Computed values

When RbPtO6Cl [P312] (+1% uniaxial strain along [0001], other dimensions held) is calculated with r2SCAN+rVV10, the strain energy per atom is 0.320 meV per atom and the axial stress under uniaxial loading (tensile positive) is 0.716 GPa.

When Rh2Ni2Mg3In [Fmmm, No. 69] is calculated with PET-MAD-S 1.6 (machine-learned potential), the mean atomic volume is 14.6 Å^3/atom.

When AgLiIn2Se4 [I-4] is calculated with PBEsol (remark: doubtful), the relative permittivity ε_r (electronic contribution, averaged over directions) is 7.844 and the static refractive index n(0) averaged over directions is 2.801.

When TaNiP [P63/mmc] is calculated with LDA (VWN), the density of states within about 0.2 eV of the Fermi energy is 0.330 states/eV per atom.

When NbW3 [P4/mmm, No. 123] is calculated with mBEEF, the density of states within about 0.2 eV of the Fermi energy is 0.374 states/eV per atom, the mean Fermi speed is 8.320 10⁵ m/s and the energy relative to the Fm-3m phase is 9.31 meV per atom.

When Mg3ZnO4 [Pm-3m, No. 221] (-4.5% strain applied along the [111] axis) is calculated with PBEsol on HSE06 bands + SOC, the direction-averaged μ_e at room temperature is 333.0 cm²/(V s), the longitudinal electron mobility (parallel to stress, 300 K) is 321.6 cm²/(V s) and the mean electron mobility transverse to the applied stress at room temperature is 338.6 cm²/(V s).

When Rh3Ag2Sb [P-3m1, No. 164] (under biaxial strain of +2.4% in the (0001) plane, other dimensions fixed) is calculated with PET-OMAD-S (machine-learned potential), the minimum optical phonon frequency ω_min at the Γ point (imaginary modes negative) is 72.60 1/cm.

We ran r2SCAN+SOC on TiHfCN [I-4m2] and found that its E_f is -1.52 eV atom⁻¹.

When Cs4AuBr3 [Cmmm, No. 65] is calculated with BEEF-vdW, the theoretical VBM–CBM gap is 3.36 eV.

We ran PBEsol on BaCu2BP [I4mm, No. 107] and found that its theoretical VBM–CBM gap is 0.00 eV.

We ran HSE06 on BaPbCl4 [P4/mmm, No. 123] and found that its theoretical VBM–CBM gap is 4.28 eV.

When GaAl4As5 [I-4, No. 82] is calculated with PET-MAD-S 1.6 (machine-learned potential), the E_f is -0.58 eV atom⁻¹.